Simulation summary

r²SCAN+U gives Sr2NiSbO6 [I4/m] (at 300 K) a median free path ℓ of the phonons that carry heat of 13 nm, a median phonon group velocity (heat-carrying modes) of 2.8 km/s and a median phonon lifetime (heat-carrying modes) of 4.3 ps.